Simulation summary

AlMeCl2 adsorbed on fluorinated monoclinic HfO2(-111), with 18.3 F per nm², molecular adsorption, coverage 0.76 nm⁻²
functional: r2SCAN+rVV10
remark: the surface is metastable, as it has a lower form; a bond of the surface opens
shortest bond from adsorbate Cl to surface Hf: 2.56 Å
shortest bond from adsorbate Al to surface F: 1.78 Å
largest Δr(Al–Cl) upon adsorption: 0.220 Å
largest Δr(Al–C) upon adsorption: -0.004 Å
largest Δr(C–H) upon adsorption: 0.003 Å